First-principles data

Zr4Ru [I4/m, No. 87] by DFT (r2SCAN) -> incompressibility 113 GPa
Ag2SbTe3 [Immm, No. 71] by r2SCAN+rVV10 -> incompressibility 62 GPa
CaAl2O4 [P21/m, No. 11] by r2SCAN+rVV10 -> incompressibility 173 GPa
Tl2MnSnTe4 [I-42m, No. 121] by r2SCAN+rVV10 -> incompressibility 27 GPa